Computed values

Formula, Space group, Functional, Result
tetragonal SrMgSn, P4/nmm, r²SCAN, N(EF) including spin-orbit coupling 0.04 per eV per atom
monoclinic BaMg11Au, C2/m, r²SCAN, N(EF) including spin-orbit coupling 0.45 per eV per atom
orthorhombic Mg11Au4In9, Cmmm, r²SCAN, N(EF) including spin-orbit coupling 0.34 per eV per atom
In4SbSe3, I4/mmm, r2SCAN+rVV10, N(EF) including spin-orbit coupling 0.34 per eV per atom
monoclinic Sc3Pt3Al8, C2/m, r²SCAN, N(EF) including spin-orbit coupling 0.34 per eV per atom; E_coh (SOC) 4.88 eV/atom
cubic Ni24Ir5, I-43m, r²SCAN, N(EF) including spin-orbit coupling 0.93 per eV per atom; E_coh (SOC) 4.81 eV/atom
Y6Au5Sn, Cmmm, r²SCAN, N(EF) including spin-orbit coupling 0.55 per eV per atom
tetragonal Fe3Pt2, P4/mmm, r²SCAN, N(EF) including spin-orbit coupling 0.63 per eV per atom; E_coh (SOC) 5.08 eV/atom
cubic Ni3AuO, Pm-3m, r²SCAN, N(EF) including spin-orbit coupling 0.59 per eV per atom
SrPtCu4, P-6m2, r²SCAN, N(EF) including spin-orbit coupling 0.26 per eV per atom
monoclinic NbAg2Au8, C2/m, r²SCAN, N(EF) including spin-orbit coupling 0.31 per eV per atom
trigonal TiTaFe4, P-3m1, r²SCAN, N(EF) including spin-orbit coupling 0.82 per eV per atom; E_coh (SOC) 5.24 eV/atom
Ba2RhPt3In4, P-4m2, r²SCAN, N(EF) including spin-orbit coupling 0.55 per eV per atom
tetragonal CaNbIr2Al, I-4m2, r²SCAN, N(EF) including spin-orbit coupling 0.64 per eV per atom; E_coh (SOC) 5.67 eV/atom
monoclinic Sr2CuAu6Al, C2/m, r²SCAN, N(EF) including spin-orbit coupling 0.37 per eV per atom
tetragonal RhPtGa4, I41/amd, r²SCAN, N(EF) including spin-orbit coupling 0.40 per eV per atom